Calculated properties

| compound | symmetry | case | method | remark | result |
|---|---|---|---|---|---|
| ScIrGe | Pnma | r2SCAN structure, axes b < a < c | PBEsol + Boltzmann transport with a constant mean free path | the same calculation in r2SCAN missed its lab check; the mean Hall coefficient's sign depends on the scattering that is assumed | low-field ordinary Hall constant at 295 K for a field applied along the a direction (positive if hole-like) 12.0 ×10⁻¹⁰ m³/C; ordinary Hall coefficient R_0 at 295 K in a weak field parallel to b (negative for electron-like carriers) 2.48 ×10⁻¹⁰ m³/C; low-field ordinary R_H (295 K, H ∥ c) -19.9 ×10⁻¹⁰ m³/C; low-field ordinary Hall constant at 295 K, averaged over field directions (positive if hole-like) -1.82 ×10⁻¹⁰ m³/C |
| monoclinic HfO2 | P21/c | La on Hf's site next to a vacancy of O, charge 0, spin 1/2, on the O site with 3 Hf at a mean 2.08 Å, about C1 symmetry, nucleus: O with 3 Hf at 2.08 to 2.13 Å and 1 La at 3.13 Å, 2.13 Å from the atom with the most spin | DFT-HSE06 | - | p-orbital spin population in the atom's PAW sphere 0.008 electrons |
| MgO | - | substitutional sulfur impurity at the oxygen site (SO), defect conc. 1E20/cm³, charge 0 | HSE06 (partly with r2SCAN force constants) + T-matrix and Boltzmann transport | the same calculation in r2SCAN missed its lab check | mean inverse phonon lifetime at 2 THz from the defect mass difference alone 0.039 ns⁻¹; mean inverse phonon lifetime at 3 THz from the defect mass difference alone 0.21 ns⁻¹; mean inverse phonon lifetime at 4 THz from the defect mass difference alone 0.70 ns⁻¹; mean inverse phonon lifetime at 6 THz from the defect mass difference alone 4.5 ns⁻¹; mean inverse phonon lifetime at 8 THz from the defect mass difference alone 11 ns⁻¹; mean inverse phonon lifetime at 12 THz from the defect mass difference alone 20 ns⁻¹ |
| amorphous In-Ga-Zn-O (In:Ga:Zn = 4:2:3) | - | O atom (bonded to 3 In and 1 Ga at 1.86 to 2.40 Å), quenched sample no. 2, free of defects | HSE06 on r2SCAN geometries | such values missed their lab check; a learned potential made the glass | ¹⁷O quadrupolar coupling constant C_Q 2.86 MHz |
| clean Au(111) | - | ordered monolayer of the carboxylic acid C13H26O2 (R-COOH → RCOO* + ½ H2, R = dodecyl), packing density 3.92 molecules/nm², 2 per supercell | optB88-vdW on rev-vdW-DF2 geometries | not checked against measurements; noisy by about 0.05 eV; without the herringbone reconstruction | work function of the unfunctionalized surface 5.50 eV |
| single Ir atom on unsupported pristine monolayer hexagonal BN at 4% equibiaxial tensile strain | - | - | HSE06+rVV10 on r2SCAN+rVV10 geometries | the same calculation in r2SCAN+rVV10 missed its lab check | E_ads at the most favorable site, referenced to the isolated atom, positive for binding 1.29 eV; E_TS − E_free atom for penetration through the sheet 2.42 eV |
| InGaZnO4 (amorphous, low density, 5.53 g/cm³) | - | Zn atom (bonded to 4 O; 2.89 Å from the defect) at interstitial H (charge -1; as a hydroxyl; nearest metals Ga at 2.2 Å, Zn at 2.4 Å, In at 2.7 Å, Ga at 2.8 Å and Zn at 2.9 Å) | DFT-r2SCAN | such values missed their lab check; a learned potential made the glass; metals trap two of the electrons, and in HSE06 such forms are almost never as stable as charge +1; includes a lasting rearrangement of the glass | nuclear quadrupole coupling constant C_Q of ⁶⁷Zn 35.6 MHz; electric field gradient asymmetry parameter 0.60 |
| pristine anatase TiO2(101) | - | etch step COF2(g) → COF (on 1 O and 1 Ti) + F (on 1 Ti) (COF2 breaking its C-F bond), 1.16 nm² surface cell | r2SCAN+rVV10 | the saddle covers only a later part of the step; charges from the smooth valence density | total Bader charge of the gas-derived atoms at the transition state -0.15 e |
| pair of neutral He and Be atoms in vacuum | - | ΔE = E_pair − ΣE_atom, lowest electronic state identified | scalar-relativistic LDA | not checked against measurements | V(r = 0.6 Å) 24.50 eV; V(r = 0.7 Å) 14.82 eV; V(r = 0.8 Å) 9.283 eV; V(r = 0.9 Å) 6.085 eV; V(r = 1 Å) 4.210 eV; V(r = 1.1 Å) 3.080 eV |
| SiO2 | - | O recoil, α-quartz type, PKA coordinated by 2 Si, 180-atom supercell, 0 K, recoil direction [-0.02 0.02 0.01 -1], 43° from the direction to a bonded neighbor, impact parameter 1.1 Å with the Si atom 1.2 Å ahead, PKA energy 22.6 eV, single trajectory | PBEsol on r2SCAN geometries | not checked against measurements | maximum potential energy along the trajectory relative to the perfect crystal 16.49 eV |
| indium gallium oxide (amorphous, 1 In per 5 Ga) | - | Ga atom (bonded to 4 O at 1.79 to 1.90 Å), quenched sample no. 1, free of defects | DFT-r2SCAN | such values missed their lab check; a learned potential made the glass | NQCC C_Q for Ga-71 -22.8 MHz; electric field gradient asymmetry parameter 0.40 |
| InAs | - | substitutional germanium impurity at the indium site (GeIn), +1 charge state, 1 × 10²⁰ defects per cm³, excluding phonon scattering by free carriers | PBEsol (partly with r2SCAN force constants) + T-matrix and Boltzmann transport | the same calculation in r2SCAN missed its lab check on dopants that give free carriers; the defect's scattering is probably a little low; the host's gap nearly or wholly closes in this functional | lattice thermal conductivity (T = 300 K, boundary mean free path Λ_b = 20 nm) 2.78 W/(m·K); lattice thermal conductivity (T = 300 K, boundary mean free path Λ_b = 100 nm) 5.63 W/(m·K); lattice thermal conductivity (T = 300 K, boundary mean free path Λ_b = 1000 nm) 10.8 W/(m·K) |
| Re(0001) with 8.6 O per nm² on its terrace | - | etch step *ReO + *O → ReO2(g) (the Re is an adatom, and takes O from the terrace), 1.05 nm² cell | RPBE//r2SCAN+rVV10 | not checked against measurements; the open-shell product is less sure | overall activation barrier including product desorption (maximum energy increase from any state to a subsequent one) 3.71 eV |
| (2×1)-reconstructed Si(100) carrying one F on every dimer atom | - | etch step (*Si)SiF3 → *SiF + SiF2(g) (SiF2 leaving; once the site has reacted with 2 F2; Ge in place of one of the site's Si neighbours), 1.18 nm² surface cell | r2SCAN+rVV10 | - | product-state length of the new Si-F bond 1.61 Å |
| pristine (0001) facet of α-phase Al2O3 | - | C atom (bonded to 3 F and C; one of 2 alike) of intact adsorbed hexafluoroacetylacetone (enol), surface coverage 0.73 nm⁻² | r2SCAN on r2SCAN+rVV10 geometries | at best metastable, as a reacted form is lower; a bond of the surface opens; less sure, as electrons probably drifted into a level that the hole pulls down | final-state Bader charge of C, including the core-hole charge 0.91 e; ΔN_Bader of the adsorbate (core-hole state minus ground state, overestimates charge transfer) 0.23 |
| wurtzite AlN | P63mc | interstitial Si, charge +4 | DFT-r2SCAN | rough, as an atom is too loosely held to be harmonic | bond-stretching force constant k between Si and its nearest N neighbor 22.9 eV/Å²; bond-stretching force constant between silicon and each of its 2nd to 3rd closest nitrogen atoms 10.7 eV/Å²; spring constant along the line from silicon to the 4th closest nitrogen atom 4.6 eV/Å²; bond-stretching force constant k between Si and its nearest Al neighbor 11.5 eV/Å² |